Zn4CdS3Te2 (R3m), -0.75% biaxial strain in the (11-20) plane
functional: PBEsol
minimum optical phonon frequency ω_min at the Γ point (imaginary modes negative): 26.55 cm-1